{"formula": "cubic GaPdY2", "sg": "Fm-3m", "case": "neutral palladium vacancy defect, 32-atom cell", "xc": "r2SCAN meta-GGA", "density of states within about 0.4 eV of the Fermi level [states/eV per atom]": 0.579}
{"formula": "Cr3Si-type PtTi3", "case": "iridium on the platinum site, 1 in 8", "xc": "N12", "density of states within about 0.4 eV of the Fermi level [states/eV per atom]": 1.284}
{"formula": "tetragonal Al5Rh4Ti", "sg": "P4/mmm", "xc": "DFT (PBEsol)", "density of states within about 0.4 eV of the Fermi level [states/eV per atom]": 0.378}
{"formula": "monoclinic Ag3CuPd4", "sg": "C2/m", "case": "cadmium on the palladium site, 1 in 16", "xc": "DFT (PBEsol)", "density of states within about 0.4 eV of the Fermi level [states/eV per atom]": 0.561}
{"formula": "9R-BaRuO3", "sg": "R-3m", "case": "Na substituting for Ba (site 2 of 2), 1 in 6", "xc": "r2SCAN meta-GGA", "density of states within about 0.4 eV of the Fermi level [states/eV per atom]": 0.587}
{"formula": "tetragonal AuNi8", "sg": "I4/mmm", "xc": "DFT (PBEsol)", "density of states within about 0.4 eV of the Fermi level [states/eV per atom]": 1.514, "spin polarisation near the Fermi level [%]": -63.31, "largest spin moment on one atom [μB]": 0.610}
{"formula": "orthorhombic CGeY3", "sg": "Cmcm", "xc": "DFT (PBEsol)", "density of states within about 0.4 eV of the Fermi level [states/eV per atom]": 0.757}
{"formula": "hexagonal Mn3Sn", "sg": "P63/mmc", "case": "arsenic on the tin site, 1 in 6", "xc": "r2SCAN meta-GGA", "remark": "doubtful: the cells may be in different spin or electronic states, so their differences needn't come from the stated change", "density of states within about 0.4 eV of the Fermi level [states/eV per atom]": 0.869, "spin polarisation near the Fermi level [%]": -6.57, "net spin moment of the cell [μB]": 37.69, "largest spin moment on one atom [μB]": 2.416}
{"formula": "tetragonal PdRhTi4", "sg": "P4/mmm", "case": "neutral titanium vacancy defect (next to 1 Pd, 4 Rh and 9 Ti), 54-atom cell", "xc": "HSE06 hybrid DFT", "density of states within about 0.4 eV of the Fermi level [states/eV per atom]": 0.556}
{"formula": "trigonal In3La3Pt2Rh", "sg": "P31m", "xc": "vdW-DF2", "density of states within about 0.4 eV of the Fermi level [states/eV per atom]": 0.718}
{"formula": "Mg3Y3PtSi2", "sg": "P-62m", "case": "neutral Y-on-Mg antisite, 27-atom cell", "xc": "r2SCAN meta-GGA", "density of states within about 0.4 eV of the Fermi level [states/eV per atom]": 0.336}
{"formula": "triclinic P2S3SbY6", "sg": "P-1", "case": "chlorine on the sulfur site (site 2 of 2), 1 in 9", "xc": "HSE06 hybrid DFT", "density of states within about 0.4 eV of the Fermi level [states/eV per atom]": 0.280}